At the r2SCAN+rVV10 level, HgMg2Se5Zn2 (I-4m2) shows a Hg 5d orbital occupancy per atom of 10, a DOS-weighted average of E − E_VBM over occupied Hg 5d states of -6.32 eV, a Zn 3d orbital occupancy per atom of 10, a DOS-weighted average of E − E_VBM over occupied Zn 3d states of -6.40 eV, a Se 4p orbital occupancy per atom of 5.2 and a DOS-weighted average of E − E_VBM over occupied Se 4p states of -2.29 eV. At the r2SCAN+rVV10 level, C32H28F6N8O4Zn (P-1) shows a N 2p orbital occupancy per atom of 3.4, a DOS-weighted average of E − E_VBM over occupied N 2p states of -4.47 eV, a H 1s orbital occupancy per atom of 0.7, a DOS-weighted average of E − E_VBM over occupied H 1s states of -5.73 eV, a F 2p orbital occupancy per atom of 5.1 and a DOS-weighted average of E − E_VBM over occupied F 2p states of -5.90 eV. At the DFT-r2SCAN level, Ta4FeGe3 (I4/mcm) shows a Ta 5d orbital occupancy per atom of 4.2, a DOS-weighted average of E − EF over occupied Ta 5d states of -2.70 eV, a Fe 3d orbital occupancy per atom of 6.7, a DOS-weighted average of E − EF over occupied Fe 3d states of -3.06 eV, a Ge 4s orbital occupancy per atom of 1.3 and a DOS-weighted average of E − EF over occupied Ge 4s states of -10.06 eV. At the DFT-r2SCAN level, Sr2Au4Al3Sn (P-4m2) shows an Au 5d orbital occupancy per atom of 9.6, a DOS-weighted average of E − EF over occupied Au 5d states of -5.33 eV, an Al 3p orbital occupancy per atom of 2.5, a DOS-weighted average of E − EF over occupied Al 3p states of -3.06 eV, a Sn 5s orbital occupancy per atom of 1.5 and a DOS-weighted average of E − EF over occupied Sn 5s states of -7.70 eV. At the DFT-r2SCAN level, Y6Ga2Al (Immm) shows an Al 3p orbital occupancy per atom of 2.6 and a DOS-weighted average of E − EF over occupied Al 3p states of -1.61 eV. According to DFT-r2SCAN, B4FeW3 (Pmm2) has a W 5d orbital occupancy per atom of 5.0, a DOS-weighted average of E − EF over occupied W 5d states of -4.26 eV, a Fe 3d orbital occupancy per atom of 6.6, a DOS-weighted average of E − EF over occupied Fe 3d states of -3.35 eV, a B 2p orbital occupancy per atom of 2.6 and a DOS-weighted average of E − EF over occupied B 2p states of -5.98 eV. At the DFT-r2SCAN level, HgO6TeZn2 (C2/c) shows a Te 5p orbital occupancy per atom of 1.2, a DOS-weighted average of E − E_VBM over occupied Te 5p states of -5.67 eV, an O 2p orbital occupancy per atom of 5.2 and a DOS-weighted average of E − E_VBM over occupied O 2p states of -2.94 eV. According to r2SCAN+rVV10, C16H18Cu3N2O18P4 (P-1) has a N 2p orbital occupancy per atom of 3.4, a DOS-weighted average of E − E_VBM over occupied N 2p states of -7.00 eV, a H 1s orbital occupancy per atom of 0.6, a DOS-weighted average of E − E_VBM over occupied H 1s states of -6.34 eV, a Cu 3d orbital occupancy per atom of 9.2 and a DOS-weighted average of E − E_VBM over occupied Cu 3d states of -1.90 eV. At the DFT-r2SCAN level, CaGaGe2Pd (I4mm) shows a Ge 4s orbital occupancy per atom of 1.5, a DOS-weighted average of E − EF over occupied Ge 4s states of -8.31 eV, a Ge 4p orbital occupancy per atom of 2.8 and a DOS-weighted average of E − EF over occupied Ge 4p states of -3.34 eV. According to r2SCAN+rVV10, AuBr4Rb (P21/c) has a Rb 4p orbital occupancy per atom of 6.0, a DOS-weighted average of E − E_VBM over occupied Rb 4p states of -9.05 eV, an Au 5d orbital occupancy per atom of 9.2, a DOS-weighted average of E − E_VBM over occupied Au 5d states of -3.68 eV, a Br 4p orbital occupancy per atom of 5.4 and a DOS-weighted average of E − E_VBM over occupied Br 4p states of -1.39 eV. According to r2SCAN+U, RbCuCrF6 (C2) has a Rb 4p orbital occupancy per atom of 6.0, a DOS-weighted average of E − E_VBM over occupied Rb 4p states of -9.14 eV, a Cu 3d orbital occupancy per atom of 9.1, a DOS-weighted average of E − E_VBM over occupied Cu 3d states of -3.44 eV, a Cr 3d orbital occupancy per atom of 3.9 and a DOS-weighted average of E − E_VBM over occupied Cr 3d states of -2.18 eV. According to DFT-r2SCAN, YbMgSi (Pnma) has an Yb 5d orbital occupancy per atom of 2.0, a DOS-weighted average of E − EF over occupied Yb 5d states of -3.37 eV, an Yb 4f orbital occupancy per atom of 13.8, a DOS-weighted average of E − EF over occupied Yb 4f states of -0.23 eV, a Si 3p orbital occupancy per atom of 3.6 and a DOS-weighted average of E − EF over occupied Si 3p states of -2.37 eV. According to r2SCAN+U+rVV10, CuCoBr4 (I-4) has a Cu 3d orbital occupancy per atom of 9.4, a DOS-weighted average of E − E_VBM over occupied Cu 3d states of -2.09 eV, a Co 3d orbital occupancy per atom of 7.3, a DOS-weighted average of E − E_VBM over occupied Co 3d states of -3.50 eV, a Br 4p orbital occupancy per atom of 5.5 and a DOS-weighted average of E − E_VBM over occupied Br 4p states of -2.04 eV. At the DFT-r2SCAN level, Zr (Ibam) shows a Zr 4d orbital occupancy per atom of 3.1 and a DOS-weighted average of E − EF over occupied Zr 4d states of -1.44 eV. According to DFT-r2SCAN, Sc2ZnGa8 (P4/mmm) has a Ga 4p orbital occupancy per atom of 2.1 and a DOS-weighted average of E − EF over occupied Ga 4p states of -3.95 eV. At the DFT-r2SCAN level, Al2Nb (Cmcm) shows a Nb 4d orbital occupancy per atom of 4.5, a DOS-weighted average of E − EF over occupied Nb 4d states of -2.05 eV, an Al 3p orbital occupancy per atom of 2.1 and a DOS-weighted average of E − EF over occupied Al 3p states of -3.32 eV. According to r2SCAN+rVV10, HgCdTeS (R3m) has a Hg 5d orbital occupancy per atom of 10, a DOS-weighted average of E − EF over occupied Hg 5d states of -7.13 eV, a Cd 4d orbital occupancy per atom of 10, a DOS-weighted average of E − EF over occupied Cd 4d states of -8.92 eV, a Te 5s orbital occupancy per atom of 1.9 and a DOS-weighted average of E − EF over occupied Te 5s states of -11.35 eV. According to r2SCAN+rVV10, Li2BaSnSe4 (I-42m) has a Ba 5p orbital occupancy per atom of 6.0, a DOS-weighted average of E − E_VBM over occupied Ba 5p states of -12.23 eV, a Sn 5s orbital occupancy per atom of 1.2, a DOS-weighted average of E − E_VBM over occupied Sn 5s states of -7.68 eV, a Sn 5p orbital occupancy per atom of 2.1 and a Se 4p orbital occupancy per atom of 5.0. At the r2SCAN+rVV10 level, Eu3GaNa3Sb4 (P63mc) shows a Sb 5s orbital occupancy per atom of 1.5, a DOS-weighted average of E − EF over occupied Sb 5s states of -9.30 eV, a Sb 5p orbital occupancy per atom of 4.0 and a DOS-weighted average of E − EF over occupied Sb 5p states of -2.33 eV. At the DFT-r2SCAN level, CuLa2MnN (P4/mmm) shows a Cu 3d orbital occupancy per atom of 9.7, a DOS-weighted average of E − EF over occupied Cu 3d states of -2.83 eV, a N 2p orbital occupancy per atom of 4.1 and a DOS-weighted average of E − EF over occupied N 2p states of -4.06 eV. According to DFT-r2SCAN, CdCrPa2O8 (I-4) has a Pa 5f orbital occupancy per atom of 1.4, a DOS-weighted average of E − E_VBM over occupied Pa 5f states of -3.11 eV, an O 2p orbital occupancy per atom of 4.7 and a DOS-weighted average of E − E_VBM over occupied O 2p states of -3.42 eV. According to r2SCAN+rVV10, Ag3Cr(NH3)6(CN)6·2H2O (P-1) has an O 2p orbital occupancy per atom of 5.0, a DOS-weighted average of E − E_VBM over occupied O 2p states of -4.67 eV, a N 2p orbital occupancy per atom of 4.0, a DOS-weighted average of E − E_VBM over occupied N 2p states of -4.81 eV, a H 1s orbital occupancy per atom of 0.4 and a DOS-weighted average of E − E_VBM over occupied H 1s states of -7.45 eV. At the DFT-r2SCAN level, Tl2CaP2O6 (R-3m) shows a Tl 6s orbital occupancy per atom of 1.9, a DOS-weighted average of E − E_VBM over occupied Tl 6s states of -3.05 eV, a Tl 6p orbital occupancy per atom of 0.5, a DOS-weighted average of E − E_VBM over occupied Tl 6p states of -3.22 eV, a P 3p orbital occupancy per atom of 1.5 and a DOS-weighted average of E − E_VBM over occupied P 3p states of -5.46 eV. At the DFT-r2SCAN level, Nd2O12W3 (C2/c) shows a Nd 5d orbital occupancy per atom of 1.1, a DOS-weighted average of E − E_VBM over occupied Nd 5d states of -2.85 eV, a W 5d orbital occupancy per atom of 3.1, a DOS-weighted average of E − E_VBM over occupied W 5d states of -3.69 eV, an O 2p orbital occupancy per atom of 4.8 and a DOS-weighted average of E − E_VBM over occupied O 2p states of -2.03 eV. At the DFT-r2SCAN level, scheelite LuNbO4 (I41/a) shows a Lu 5d orbital occupancy per atom of 1.1, a DOS-weighted average of E − E_VBM over occupied Lu 5d states of -3.05 eV, a Lu 4f orbital occupancy per atom of 14, a DOS-weighted average of E − E_VBM over occupied Lu 4f states of -1.60 eV, a Nb 4d orbital occupancy per atom of 2.6 and a DOS-weighted average of E − E_VBM over occupied Nb 4d states of -3.51 eV. At the r2SCAN+U level, ZnCr2PaO8 (F222) shows a Zn 3d orbital occupancy per atom of 10, a DOS-weighted average of E − E_VBM over occupied Zn 3d states of -6.14 eV, a Cr 3d orbital occupancy per atom of 3.9, a DOS-weighted average of E − E_VBM over occupied Cr 3d states of -4.32 eV, a Pa 6d orbital occupancy per atom of 1.6 and a DOS-weighted average of E − E_VBM over occupied Pa 6d states of -5.00 eV. According to DFT-r2SCAN, AgBaMg2Si (I4mm) has a Ba 5p orbital occupancy per atom of 6.0, a DOS-weighted average of E − EF over occupied Ba 5p states of -13.68 eV, an Ag 4d orbital occupancy per atom of 9.9, a DOS-weighted average of E − EF over occupied Ag 4d states of -5.08 eV, a Si 3p orbital occupancy per atom of 4.2 and a DOS-weighted average of E − EF over occupied Si 3p states of -1.82 eV. At the DFT-r2SCAN level, SrNbF7 (P21/m) shows a Nb 4d orbital occupancy per atom of 2.1, a DOS-weighted average of E − E_VBM over occupied Nb 4d states of -3.68 eV, a F 2p orbital occupancy per atom of 5.6 and a DOS-weighted average of E − E_VBM over occupied F 2p states of -1.83 eV. According to r2SCAN+rVV10, Ag3Br6Cl2Pd (C2/m) has an Ag 4d orbital occupancy per atom of 9.8, a DOS-weighted average of E − EF over occupied Ag 4d states of -2.81 eV, a Pd 4d orbital occupancy per atom of 8.6, a DOS-weighted average of E − EF over occupied Pd 4d states of -4.04 eV, a Br 4p orbital occupancy per atom of 5.3 and a DOS-weighted average of E − EF over occupied Br 4p states of -2.73 eV. According to r2SCAN+rVV10, C13H10FNO (P21) has a C 2p orbital occupancy per atom of 2.8, a DOS-weighted average of E − E_VBM over occupied C 2p states of -5.10 eV, a H 1s orbital occupancy per atom of 0.7, a DOS-weighted average of E − E_VBM over occupied H 1s states of -6.20 eV, an O 2p orbital occupancy per atom of 4.7 and a DOS-weighted average of E − E_VBM over occupied O 2p states of -3.34 eV. At the DFT-r2SCAN level, Al2Pd9Sb (P4/mmm) shows a Pd 4d orbital occupancy per atom of 9.3, a DOS-weighted average of E − EF over occupied Pd 4d states of -2.82 eV, an Al 3p orbital occupancy per atom of 1.9, a DOS-weighted average of E − EF over occupied Al 3p states of -3.87 eV, a Sb 5s orbital occupancy per atom of 1.6 and a DOS-weighted average of E − EF over occupied Sb 5s states of -9.72 eV. According to r2SCAN+rVV10, C19H12O2S2 (C2/c) has a C 2p orbital occupancy per atom of 2.8, a DOS-weighted average of E − E_VBM over occupied C 2p states of -4.99 eV, a H 1s orbital occupancy per atom of 0.7, a DOS-weighted average of E − E_VBM over occupied H 1s states of -5.87 eV, an O 2p orbital occupancy per atom of 4.6 and a DOS-weighted average of E − E_VBM over occupied O 2p states of -2.90 eV.